Simulation summary

crystal  space group  case  measured  theory  remark  result
La2Ni3Zn3Si3  P-62m, No. 189  -  -  PBE  -  maximum atom-resolved spin moment 0.000 μ_B
WMoS2Se2  P-6m2, No. 187  -  -  rev-vdW-DF2  -  cell volume per atom 19.3 Å³ per atom
ordered W0.5Mo0.5O3  Imma, No. 74  -  -  PBE+U  doubtful  average electron effective mass 0.26 m₀
NaCu7O4  P2/m, No. 10  -  -  PBEsol  -  cell volume per atom 13.3 Å³ per atom
In4Ga2P3Sb3  Cm, No. 8  under biaxial strain of -1.6% in the (001) plane  -  MACE-MPA-0+D3(BJ) (machine-learned potential)  -  total energy per atom referenced to zero strain 3.424 meV atom⁻¹; mean in-plane stress (negative in compression) -1.247 GPa
ordered In0.8Ga0.2P  Imm2, No. 44  uniaxial strain ∥ [001]: -1.2%  -  r2SCAN  -  average electron effective mass 0.09 m₀
LaYAl2O6  R32, No. 155  uniaxial strain ∥ [0001]: -1%  -  PBE  -  lattice constant a 5.380 angstrom; unit-cell parameter c 12.89 angstrom; volumetric mass density 5.825 g/cm3; average nearest-neighbor distance 2.003 angstrom; smallest first-neighbour distance of aluminum 1.907 angstrom; longest Al bond length in the first coordination shell 1.932 angstrom
ordered Hf0.5Ti0.5N  P4/mmm, No. 123  +1.6% axial strain along [110] at fixed cross-section  -  r2SCAN  -  near-Fermi-level density of states (DOS, window half-width ≈ 0.2 eV) 0.405 states/eV per atom; average vF 7.499 10⁵ m/s; total energy per atom referenced to zero strain 4.772 meV atom⁻¹; applied uniaxial stress (σ > 0 for tension) 9.109 GPa
A15 V3As  Pm-3n  +1.5% biaxial strain in the (110) plane  -  LDA  -  lowest Γ-point phonon frequency excluding acoustic modes (imaginary reported as negative) 150.8 cm-1
Mg4ZnCdO6  Pm, No. 6  under biaxial strain of -1% in the (001) plane  -  PBEsol  -  total energy per atom referenced to zero strain 2.122 meV atom⁻¹; mean in-plane stress (negative in compression) -3.469 GPa
HfTa  P-3m1, No. 164  -  -  r2SCAN  -  calculated bandgap 0.00 eV
InAlAsSb  P3m1, No. 156  -  -  SevenNet-0 (machine-learned potential)  -  cell volume per atom 29.9 Å³ per atom
W3SnS5Se3  P3m1, No. 156  uniaxial strain ∥ [11-20]: -4.5%  -  PBE+D3(BJ)  -  mean transverse normal strain 1.026 %
Bi2O3  P-3m1, No. 164  -  Bi2O3 (β, tetragonal, P-421c): band gap = 2.58 eV  PBE  -  calculated minimum direct band gap 1.605 eV
BaSrZr2O6  Pmm2, No. 25  uniaxial strain ∥ [001]: -1.5%  -  PBEsol  doubtful  longest O bond length in the first coordination shell 2.105 angstrom
In2PSb  R-3m  -  -  revPBE+D3(BJ)  -  near-Fermi-level density of states (DOS, window half-width ≈ 0.2 eV) 0.487 states/eV per atom; average vF 7.809 10⁵ m/s